Simulation summary

crystal	case	theory	remark	Ta 4f7/2 binding energy (referenced to the Fermi level, calibrated to one measured line) [eV]
bare cubic TaN(100), distorted	surface Ta atom (bonded to 5 N, and to S of the adsorbate; 0.6 Å below the adsorbate-free surface's top heavy atom) beside intact adsorbed EtSH, coverage 0.65 per nm²	r2SCAN ΔSCF on r2SCAN+rVV10 geometries	its lab check passed, but had no case like this; the thin slab distorts; the surface is metastable, as it has a lower form; the slab is probably too thin, so it may be 0.4 eV off; its calibration, in a metal, may not carry over	23.89